DFT results

Zr2AlC (space group R-3m) (on the lattice of Zr2GaC) was studied in HSEsol, where its calculated bandgap energy equals 0.00 eV.